Simulation summary

Crystal, Case, Method, Remark, Result
"C40 TaSi₂(0001) / N-terminated rock-salt TiN(111), 7 atomic planes thick / C40 TaSi₂(0001)", "stack listed bottom to top, 3:7:3 surface unit cells, maximum strain 3%, twist between close-packed rows of successive crystals 17° then 17°", r²SCAN, this method missed its lab check; an idealized interface, work of adhesion at the bottom TaSi₂/TiN interface 2.74 J/m²
B1-TaN(111)/fcc-Rh(111) interface with N-terminated TaN, "bottom-up sequence, lattice matching 3:4 (surface cells), largest strain 0.1%, in-plane rotation of close-packed rows 30° per successive crystal", GGA-PBEsol, the same calculation in r2SCAN missed its lab check; an idealized interface; a layer is distorted or partly rebuilt; counted to the lower form of the bare face, W_adh for TaN (bottom)/Rh (top) 2.63 J/m²
hcp Ru(0001) / 1 atomic plane of rock-salt TiN(001) / hcp Ru(0001) junction, "stack listed bottom to top, 16:11:16 surface unit cells, maximum strain 2.1%, twist between close-packed rows of successive crystals 4° then 4°", r²SCAN, this method missed its lab check; an idealized interface; a layer is distorted or partly rebuilt; a lower structure may exist, interfacial work of adhesion between TiN and the underlying Ru 2.41 J/m²
B1-TaN(111)/fcc-Ir(111) interface with N-terminated TaN, "bottom-up sequence, lattice matching 3:4 (surface cells), largest strain 0.5%, in-plane rotation of close-packed rows 30° per successive crystal", GGA-PBEsol, the same calculation in r2SCAN missed its lab check; an idealized interface; a layer is distorted or partly rebuilt; counted to the lower form of the bare face, W_adh for TaN (bottom)/Ir (top) 2.85 J/m²
B20 CoSi(001) / one sheet of graphene / B20 CoSi(001) junction, "from the bottom layer upward, supercells of 4:15:4 surface cells, maximum applied strain 1.5%, layer-to-layer rotations of 7° then 7° in the close-packed rows, zigzag rows for the sheet", vdW-DF-cx, the same calculation in r2SCAN missed its lab check; an idealized interface; a lower structure may exist, work of adhesion (between the lower CoSi and the graphene) 0.48 J/m²
N-terminated rock-salt TaN(111) / hcp Ru(0001) junction, "bottom-up sequence, lattice matching 3:4 (surface cells), largest strain 0.2%, in-plane rotation of close-packed rows 30° per successive crystal", RPBE, the same calculation in r2SCAN missed its lab check; an idealized interface; a layer is distorted or partly rebuilt; counted to the lower form of the bare face, W_adh for TaN (bottom)/Ru (top) 2.06 J/m²